First-principles data

Within optB88-vdW//rev-vdW-DF2, MoCpN adsorbed on Mo(110) (remark: the same calculation in rev-vdW-DF2 missed its lab check) is found to have an E_f (vs. Mo(s), CH4(g), NH3(g), H2(g)) of 3.32 eV.
RhO(EtCp) adsorbed on Rh(111) was studied in rev-vdW-DF2 (remark: this method missed its lab check), where its E_f (vs. Rh(s), CH4(g), H2O(g), H2(g)) equals 6.43 eV.
adsorbed SiF2CH3 on Ru(0001) was studied in optB88-vdW//rev-vdW-DF2 (remark: the same calculation in rev-vdW-DF2 missed its lab check), where its energy of formation from CH4(g), SiH4(g), HF(g) and H2(g) equals -3.63 eV.
the H_O defect, a single H in place of O, in a-InGaZnO4 (2 Ga and 1 Zn in the site's coordination shell, average of 5 such sites, electron chemical potential at the CBM, atomic references ½O2 and ½H2) was studied in HSE06 (remark: a learned potential made the glass; not checked against measurements; some of its traps are shallow in r2SCAN, and may ionise in a larger cell), where its energy required to form the defect in charge state -1 equals 4.59 eV.
Within RPBE//rev-vdW-DF2, O adatom on Ir(111) already carrying 1.9 CH2CHCH2 species/nm² (surface cell area 1.03 nm²) (remark: the same calculation in rev-vdW-DF2 missed its lab check on clean surfaces) is found to have a formation energy ΔEf with respect to gaseous H2O and H2 of 0.90 eV and a change in adsorption energy relative to the clean surface (positive = weaker binding) of 0.05 eV.